DFT results

Formula, Symmetry, Case, Functional, Result
eta-Ta2N3, Pnma, "(100) surface, 8.2 Å film", DFT-PBEsol, mean distance to the nearest neighbour 2.018 Å; distance between the film's outermost nuclei 7.970 Å; shortest distance between two atoms 1.922 Å
Ag, -, "(001) film, about 10 Å thick, with Ti for the outermost Ag", DFT-PBEsol, mean distance to the nearest neighbour 2.846 Å; height between the outermost atoms 8.042 Å; distance from a replaced site to the nearest atom of the rest of the film 2.840 Å
ScAlN2(11-20) surface, "P-6m2, No. 187", t_film = 3.5 Å, DFT (LDA), mean distance to the nearest neighbour 1.921 Å; distance between the film's outermost nuclei 1.974 Å; shortest distance between two atoms 1.843 Å
Ga2In3As5(11-20) surface, "R3m, No. 160", t_film = 4.2 Å, DFT-r2SCAN, mean distance to the nearest neighbour 2.477 Å; distance between the film's outermost nuclei 2.817 Å; shortest distance between two atoms 2.392 Å